First-principles data

compound	symmetry	functional	theoretical direct band gap [eV]
AlSbO₄	P3₂21	HSE06@PBE	4.556
GaAlSb2	Pmn21	B3LYP+D3(BJ)-ATM	1.368